Calculated properties

With PET-OMat-S (machine-learned potential), we obtain for ordered Ta0.6Nb0.4 (I4/mmm) a volume of 18.3 Å3/atom.

Calculations on ZrCrN (P4/nmm) with PET-OMat-S (machine-learned potential) yield a volume of 12.3 Å3/atom.

With DFT (PBEsol), we obtain for CsAlTe2 (Ama2) a volume of 44.1 Å3/atom.

Calculations on SrTlO6I (P312) with r2SCAN meta-GGA yield a volume of 15.3 Å3/atom.

With r2SCAN+rVV10, we obtain for WPd3 (P63/mmc) a volume of 14.7 Å3/atom.

Calculations on GeSi5 (Imm2) with DFT (PBEsol) yield a volume of 20.4 Å3/atom.

With PET-OMAD-S+D3(BJ) (machine-learned potential), we obtain for Cs2SnCl2I2 (I4/mmm) (+0.8% biaxial strain in the (100) plane) a volume of 39.2 Å3/atom.

With optB88-vdW, we obtain for La5Ag (P4/mmm) (+3% (110) biaxial strain) a volume of 35.8 Å3/atom.